Simulation summary

According to r2SCAN+rVV10, the band of the O-H stretch of weakly hydrogen-bonded OH bonded to Hf and Si (one mode per cell) at the reacting site after the step Hf-O-H* + TiCl4 → Hf-O-TiCl3* + HCl (earlier: HfCl4 binds at O-H and loses Cl as HCl, then H2O replaces the grafted group's Cl with OH, releasing HCl (three times)) on α-cristobalite SiO2(101) with 4.9 single silanols per nm² (1.6 nm² cell) (remark: such values missed their lab check in r2SCAN+rVV10; the product may have lower forms) has a vibrational frequency in the harmonic approximation of 3536 1/cm and a harmonic wavenumber ν̃ of the deuterated analogue (D instead of H) of 2576 1/cm.